We ran PBE+D3(BJ) on Mo₃ReS₈ (Pm) (+1.6% (001) biaxial strain, out-of-plane dimension fixed) and found that its average nearest-neighbor distance is 2.399 Å, its shortest Mo–X distance (X in the first shell) is 2.401 Å and its maximum first-shell Mo–neighbour separation r$_{max}$ is 2.449 Å.
We ran r²SCAN on Ba$_2$TiSnO$_6$ (Pmm2) (+1.6% uniaxial strain along [001], other dimensions held) and found that its average nearest-neighbor distance is 2.144 Å, its shortest Ti–X distance (X in the first shell) is 1.826 Å and its maximum first-shell Ti–neighbour separation r$_{max}$ is 2.041 Å.
We ran GGA-PBEsol on a freestanding sheet of ReSTe and found that its average nearest-neighbor distance is 2.497 Å, its thickness t measured between outermost atomic centres is 3.549 Å, its unit-cell edge length a is 3.196 Å and its mean distance d$_{avg}$ of the 6 nearest atoms from the Re site is 2.571 Å.
We ran r²SCAN on ZrMoC$_2$ (P4/mmm) (+1.5% biaxial strain in the (001) plane, other dimensions held) and found that its average nearest-neighbor distance is 2.245 Å, its shortest C–X distance (X in the first shell) is 2.245 Å and its maximum first-shell C–neighbour separation r$_{max}$ is 2.305 Å.
We ran GGA-PBE on Ir2ZnSi2 (P-3m1) (+1.5% biaxial strain in the (0001) plane, other dimensions held) and found that its average nearest-neighbor distance is 2.437 Å, its shortest Ir–X distance (X in the first shell) is 2.394 Å and its maximum first-shell Ir–neighbour separation r$_{max}$ is 2.609 Å.
When ordered Sn$_{0.5}$Ge$_{0.5}$O$_2$ (Pmn2$_1$) (+2% uniaxial strain along [100], other dimensions held) is calculated with GGA-PBEsol, the average nearest-neighbor distance is 1.950 Å, the shortest Sn–X distance (X in the first shell) is 2.044 Å and the maximum first-shell Sn–neighbour separation r$_{max}$ is 2.088 Å.
We ran r²SCAN on ZrOSe (F-43m) (on the lattice of ZrOS) and found that its average nearest-neighbor distance is 2.493 Å and its mean distance d$_{avg}$ of the 4 nearest atoms from the Se site is 2.493 Å.
We ran rev-vdW-DF2 on H (hydrogen) (I4/mmm) (-2.4% uniaxial strain along [001]) and found that its average nearest-neighbor distance is 0.751 Å and its average lateral strain is 1.173 %.
We ran LDA on PtCu$_3$As$_2$ (P-4m2) (+3% shear strain between [001] and [110]) and found that its average nearest-neighbor distance is 2.434 Å, its shortest Cu–X distance (X in the first shell) is 2.365 Å and its maximum first-shell Cu–neighbour separation r$_{max}$ is 2.729 Å.
When NaLiAl2O4 (C2/m) (+1.2% shear strain between [001] and [010]) is calculated with GGA-PBEsol, the average nearest-neighbor distance is 1.984 Å, the shortest Al–X distance (X in the first shell) is 1.900 Å and the maximum first-shell Al–neighbour separation r$_{max}$ is 1.962 Å.
We ran GGA-PBE on a freestanding sheet of In$_2$Te$_3$ (diindium tritelluride) and found that its average nearest-neighbor distance is 2.819 Å, its thickness t measured between outermost atomic centres is 5.247 Å, its unit-cell edge length a is 4.274 Å and its average first-shell bond length around the In site is 3.075 Å.
We ran GGA-PBE on MgZnAl4O8 (F-43m) (on the lattice of MgZnGa4O8) and found that its average nearest-neighbor distance is 2.002 Å and its mean distance d$_{avg}$ of the 6 nearest atoms from the Al site is 1.995 Å.
When a freestanding sheet of GaSbSe$_2$Te (+4.5% biaxial strain in its plane) is calculated with GGA-PBE, the average nearest-neighbor distance is 2.807 Å, the thickness t measured between outermost atomic centres is 6.480 Å, the shortest Sb–X distance (X in the first shell) is 2.824 Å and the maximum first-shell Sb–neighbour separation r$_{max}$ is 3.146 Å.
When Ti2Ni2Cu2Al9 (P3m1) (+2.25% shear strain between [0001] and [11-20]) is calculated with GGA-PBEsol, the average nearest-neighbor distance is 2.482 Å, the shortest Cu–X distance (X in the first shell) is 2.412 Å and the maximum first-shell Cu–neighbour separation r$_{max}$ is 3.120 Å.
We ran LDA on CaHfCo₅Ni₅ (Cmm2) (-3.6% [010] uniaxial strain, lateral dimensions fixed) and found that its average nearest-neighbor distance is 2.340 Å, its shortest Hf–X distance (X in the first shell) is 2.514 Å and its maximum first-shell Hf–neighbour separation r$_{max}$ is 3.001 Å.
When HfTi$_2$Nb$_2$N$_5$ (R3m) (-3% uniaxial strain along [11-20], other dimensions held) is calculated with r²SCAN, the average nearest-neighbor distance is 2.141 Å, the shortest N–X distance (X in the first shell) is 2.090 Å and the maximum first-shell N–neighbour separation r$_{max}$ is 2.224 Å.
We ran r²SCAN on ZrMo3N4 (P-3m1) (+1.12% shear strain between [1-100] and [0001]) and found that its average nearest-neighbor distance is 2.176 Å, its shortest Mo–X distance (X in the first shell) is 2.157 Å and its maximum first-shell Mo–neighbour separation r$_{max}$ is 2.211 Å.
We ran GGA-PBEsol on Gd$_2$AuSn$_4$ (P-4m2) (+2.4% uniaxial strain along [100], other dimensions held) and found that its average nearest-neighbor distance is 2.968 Å, its shortest Gd–X distance (X in the first shell) is 2.985 Å and its maximum first-shell Gd–neighbour separation r$_{max}$ is 3.676 Å.
When HfMn$_3$Fe$_3$SiGe$_5$ (P2) (+1.6% biaxial strain in the (100) plane, other dimensions held) is calculated with GGA-PBEsol, the average nearest-neighbor distance is 2.509 Å, the shortest Ge–X distance (X in the first shell) is 2.469 Å and the maximum first-shell Ge–neighbour separation r$_{max}$ is 3.173 Å.
We ran GGA-PBEsol on CrZrN$_2$Cl (F222) (on the lattice of VZrN2Cl) and found that its average nearest-neighbor distance is 2.041 Å and its mean distance d$_{avg}$ of the 2 nearest atoms from the Cr site is 1.858 Å.
We ran GGA-PBEsol on Ta2CrCN2 (P-6m2) (on the lattice of Ta2WCN2) (remark: doubtful) and found that its average nearest-neighbor distance is 2.185 Å and its mean distance d$_{avg}$ of the 6 nearest atoms from the Cr site is 2.122 Å.
We ran GGA-PBEsol on MnFeCo3Pd3 (P4mm) (on the lattice of MnFeCo3Ni3) and found that its average nearest-neighbor distance is 2.374 Å and its mean distance d$_{avg}$ of the 12 nearest atoms from the Pd site is 2.520 Å.
We ran GGA-PBE on Na5AgF6 (P2/m) (+2.4% uniaxial strain along [100], other dimensions held) and found that its average nearest-neighbor distance is 2.365 Å, its shortest Ag–X distance (X in the first shell) is 2.467 Å and its maximum first-shell Ag–neighbour separation r$_{max}$ is 2.519 Å.
When TaTi2C3 (Immm) (+2.25% shear strain between [001] and [100]) is calculated with GGA-PBE, the average nearest-neighbor distance is 2.157 Å, the shortest Ti–X distance (X in the first shell) is 2.146 Å and the maximum first-shell Ti–neighbour separation r$_{max}$ is 2.225 Å.
When Na2P2Te3S3 (Cm) (on the lattice of Ag2P2Te3S3) is calculated with GGA-PBE, the average nearest-neighbor distance is 2.334 Å and the mean distance d$_{avg}$ of the 4 nearest atoms from the Na site is 3.063 Å.
When Ag$_2$AuIn$_3$Sn$_2$ (Pm) (on the lattice of Ag2CuIn3Sn2) is calculated with GGA-PBE, the average nearest-neighbor distance is 2.819 Å and the mean distance d$_{avg}$ of the 7 nearest atoms from the Au site is 2.845 Å.
When NaMn$_7$O$_7$F (P3m1) (+1.6% uniaxial strain along [0001], other dimensions held) is calculated with GGA-PBE (remark: not the ground state), the average nearest-neighbor distance is 2.088 Å, the shortest Mn–X distance (X in the first shell) is 2.059 Å and the maximum first-shell Mn–neighbour separation r$_{max}$ is 2.146 Å.
When PbLaScO$_4$ (I4mm) (+3% uniaxial strain along [001], other dimensions held) is calculated with GGA-PBEsol, the average nearest-neighbor distance is 2.140 Å, the shortest Pb–X distance (X in the first shell) is 2.149 Å and the maximum first-shell Pb–neighbour separation r$_{max}$ is 2.149 Å.
We ran GGA-PBEsol on MnFeCo2Ni4 (C2/m) (-3.6% uniaxial strain along [001], other dimensions held) and found that its average nearest-neighbor distance is 2.387 Å, its shortest Mn–X distance (X in the first shell) is 2.387 Å and its maximum first-shell Mn–neighbour separation r$_{max}$ is 2.462 Å.
When L12 FePt$_3$ (on the lattice of VPt3) is calculated with GGA-PBEsol, the average nearest-neighbor distance is 2.735 Å and the mean distance d$_{avg}$ of the 12 nearest atoms from the Fe site is 2.735 Å.
When a sheet of LaYGeI2 (-1.5% biaxial strain in its plane) is calculated with GGA-PBE, the average nearest-neighbor distance is 3.072 Å, the thickness t measured between outermost atomic centres is 7.412 Å, the shortest Y–X distance (X in the first shell) is 2.933 Å and the maximum first-shell Y–neighbour separation r$_{max}$ is 3.174 Å.
We ran GGA-PBEsol on PtCu2Al3 (P4/mmm) (on the lattice of NiCu2Al3) and found that its average nearest-neighbor distance is 2.517 Å and its mean distance d$_{avg}$ of the 8 nearest atoms from the Pt site is 2.580 Å.